Q: What does PBEsol at r2SCAN's lattice give for the B(Si)-Sb(Si) complex in zinc-blende Si0.5Ge0.5 [F-43m, No. 216] (an ordered alloy, charge 0, Cs symmetry, local vibrational mode: the 3rd highest of 3)?
A: The harmonic wavenumber (64-site cell, one k-point) is 524 cm-1.

Q: What does r2SCAN+rVV10 give for one H2 molecule in Y2Si2O7 in the amorphous state (at one cell's bottleneck, in a ring of 3 Y and 3 O atoms, centred 1.86 Å from the nearest atom of the undisturbed glass, closest contact H to O 1.86 Å, at the transition state) (remark: a learned potential made the glass; bonds of the glass change; a lower path may be missing)?
A: The Bader charge of the molecule is -0.03 e, the bond length in the molecule is 0.750 Å, the largest displacement of an atom of the glass is 1.02 Å and the strain energy of the glass is 0.53 eV.